First-principles data

When a sheet of CuO (+2.4% uniaxial strain in its plane, at right angles to a shortest lattice vector, other dimensions held) is calculated with DFT-LDA, the average DOS within approximately ±0.2 eV of the Fermi level is 0.458 states/eV per atom and the 2D uniaxial stress σ (positive in tension) is 2.544 N/m.
When trigonal EuGeN2 (P3m1, trigonal) ((0001) in-plane biaxial strain of +2%) is calculated with DFT (PBEsol), the average DOS within approximately ±0.2 eV of the Fermi level is 0.964 states/eV per atom, the Fermi velocity averaged over the Fermi surface is 0.941 10⁵ m/s, the near-EF spin polarization is 85.63 %, the largest atomic spin magnetic moment is 6.351 μ_B, the energy difference ΔE with respect to the unstrained lattice is 3.167 meV per atom and the ⟨σ∥⟩ (tension positive) is 1.567 GPa.
When monoclinic Ti3ZrSi2Ge2 (Pm, monoclinic) ((001) in-plane biaxial strain of -1.5%) is calculated with DFT (PBE), the average DOS within approximately ±0.2 eV of the Fermi level is 0.395 states/eV per atom.
We ran DFT (PBEsol) on hexagonal Cu2Ba2PSb (P-6m2, hexagonal) ((0001) in-plane biaxial strain of +1%) (remark: doubtful) and found that its average DOS within approximately ±0.2 eV of the Fermi level is 0.203 states/eV per atom and its energy difference ΔE with respect to the unstrained lattice is 1.880 meV per atom.
When trigonal ordered Sn1.5Si0.5C (P3m1, trigonal) (P = 0.5 GPa) is calculated with r2SCAN meta-GGA, the average DOS within approximately ±0.2 eV of the Fermi level is 0.267 states/eV per atom.
When FeB-type MnB (Pnma) (at 1.5 GPa) is calculated with DFT (PBEsol), the average DOS within approximately ±0.2 eV of the Fermi level is 0.577 states/eV per atom, the near-EF spin polarization is 33.05 % and the largest atomic spin magnetic moment is 1.727 μ_B.
We ran DFT (PBE) on rhombohedral Bi3In5 (R3m, rhombohedral) (using the Bi3Sb5 cell parameters) and found that its average DOS within approximately ±0.2 eV of the Fermi level is 0.557 states/eV per atom.
When orthorhombic AlCuTa2 (Pmmm, orthorhombic) is calculated with r2SCAN meta-GGA, the average DOS within approximately ±0.2 eV of the Fermi level is 0.473 states/eV per atom and the Fermi velocity averaged over the Fermi surface is 4.487 10⁵ m/s.
We ran DFT (PBE) on rhombohedral GeCSi6 (R3, rhombohedral) ((0001)-plane biaxial strain: -3%, cell clamped out of plane) and found that its average DOS within approximately ±0.2 eV of the Fermi level is 0.161 states/eV per atom, its energy difference ΔE with respect to the unstrained lattice is 21.37 meV per atom and its ⟨σ∥⟩ (tension positive) is -7.291 GPa.
We ran DFT (PBE) on trigonal Al2YSi2 (P-3m1, trigonal) and found that its average DOS within approximately ±0.2 eV of the Fermi level is 0.328 states/eV per atom.
When SiTi (I-4m2) (on the lattice of SiSn) is calculated with DFT-LDA, the average DOS within approximately ±0.2 eV of the Fermi level is 0.517 states/eV per atom and the Fermi velocity averaged over the Fermi surface is 3.168 10⁵ m/s.
We ran WC on rhombohedral InMg5 (R32, rhombohedral) (using the Mg5Au cell parameters) (remark: doubtful) and found that its average DOS within approximately ±0.2 eV of the Fermi level is 0.397 states/eV per atom.
When cubic manganese aluminum (Pm-3m, cubic) (under +3% shear between [110] and [001]) is calculated with DFT-LDA, the average DOS within approximately ±0.2 eV of the Fermi level is 1.052 states/eV per atom, the Fermi velocity averaged over the Fermi surface is 2.722 10⁵ m/s, the near-EF spin polarization is -81.25 %, the largest atomic spin magnetic moment is 1.691 μ_B, the energy difference ΔE with respect to the unstrained lattice is 4.238 meV per atom and the shearing stress is 3.809 GPa. When unstrained MnAl (τ, P4/mmm) is measured, the ordered moment is 1.94 μB (for Mn).
We ran DFT (PBEsol) on HfVNi6 (P-6m2) and found that its average DOS within approximately ±0.2 eV of the Fermi level is 0.729 states/eV per atom, its near-EF spin polarization is 19.90 % and its largest atomic spin magnetic moment is 0.365 μ_B.
When alpha-Ti (P63/mmc) (+0.8% biaxial strain in the (0001) plane) is calculated with DFT (PBE), the average DOS within approximately ±0.2 eV of the Fermi level is 1.087 states/eV per atom, the energy difference ΔE with respect to the unstrained lattice is 0.421 meV per atom and the ⟨σ∥⟩ (tension positive) is 1.576 GPa.
We ran DFT-LDA on zinc-blende tungsten mononitride and found that its average DOS within approximately ±0.2 eV of the Fermi level is 0.873 states/eV per atom and its energy relative to the WC-type phase is 355.5 meV per atom.
We ran DFT-LDA on cubic SnNiAg2 (Fm-3m, cubic) and found that its average DOS within approximately ±0.2 eV of the Fermi level is 0.503 states/eV per atom and its Fermi velocity averaged over the Fermi surface is 6.428 10⁵ m/s.
When rhombohedral AlZrCSi (R3m, rhombohedral) is calculated with DFT (PBE), the average DOS within approximately ±0.2 eV of the Fermi level is 0.415 states/eV per atom and the Fermi velocity averaged over the Fermi surface is 4.603 10⁵ m/s.
When rock-salt InAs (Fm-3m) is calculated with revTPSS, the average DOS within approximately ±0.2 eV of the Fermi level is 0.560 states/eV per atom, the Fermi velocity averaged over the Fermi surface is 8.150 10⁵ m/s, the Voigt–Reuss–Hill shear modulus is 27.08 GPa, the VRH Young's modulus is 72.28 GPa, the ΔE relative to the ZB phase is 105.9 meV per atom and the isotropic Poisson ratio (VRH) is 0.335. Experimentally, InAs (F-43m) has a shear modulus of 28 GPa, a Young's modulus of 74 GPa and a Poisson's ratio of 0.3.
We ran rSCAN on Fe3Co3Pt2 (Pmmm) (+1.5% uniaxial strain along [100]) and found that its average DOS within approximately ±0.2 eV of the Fermi level is 0.741 states/eV per atom, its near-EF spin polarization is -63.63 % and its largest atomic spin magnetic moment is 3.043 μ_B.
We ran PBEsol+SOC on cubic Laves phase SrPd2 (Fd-3m) and found that its average DOS within approximately ±0.2 eV of the Fermi level is 0.484 states/eV per atom.
When rhombohedral Al4NiRhRu2 (R-3m, rhombohedral) is calculated with PW91, the average DOS within approximately ±0.2 eV of the Fermi level is 0.195 states/eV per atom.
When orthorhombic PbAu2PSb (Amm2, orthorhombic) (+1.2% axial strain in the [010] direction) is calculated with DFT (PBE), the average DOS within approximately ±0.2 eV of the Fermi level is 0.348 states/eV per atom.
When tetragonal ZnCoPb2S4 (P4/mmm, tetragonal) is calculated with DFT (PBEsol), the average DOS within approximately ±0.2 eV of the Fermi level is 0.564 states/eV per atom and the near-EF spin polarization is -73.09 %.